Calculated properties

| compound | symmetry | functional | remark | result |
|---|---|---|---|---|
| ScAs3O9 | Cc | DFT (r2SCAN) | signs depend on the cell's orientation | piezoelectric strain coefficient (d11) -0.2 pC/N; piezoelectric strain coefficient (d12) 2.1 pC/N; piezoelectric strain coefficient (d13) 0.5 pC/N; piezoelectric strain coefficient (d15) 0.1 pC/N; piezoelectric strain coefficient (d24) -6.3 pC/N; piezoelectric strain coefficient (d26) -0.3 pC/N |
| cobalt(II) orthovanadate | Cmc21 | r2SCAN+U and HSE06 | signs depend on the cell's orientation | piezoelectric strain coefficient (d15) 0.1 pC/N; piezoelectric strain coefficient (d24) 1.2 pC/N; piezoelectric strain coefficient (d31) 0.1 pC/N; piezoelectric strain coefficient (d32) 0.1 pC/N; piezoelectric strain coefficient (d33) -0.5 pC/N |
| CaZnOSe | P63mc | DFT (r2SCAN) | signs depend on the cell's orientation | piezoelectric strain coefficient (d15) 16.9 pC/N; piezoelectric strain coefficient (d31) 5.4 pC/N; piezoelectric strain coefficient (d33) -7.8 pC/N |
| Mo2MgBa3O9 | C2 | r2SCAN+U and HSE06 | signs depend on the cell's orientation | piezoelectric strain coefficient (d14) 2.3 pC/N; piezoelectric strain coefficient (d16) -1.1 pC/N; piezoelectric strain coefficient (d21) -1.8 pC/N; piezoelectric strain coefficient (d22) 1.2 pC/N; piezoelectric strain coefficient (d23) -4.1 pC/N; piezoelectric strain coefficient (d25) 4.6 pC/N |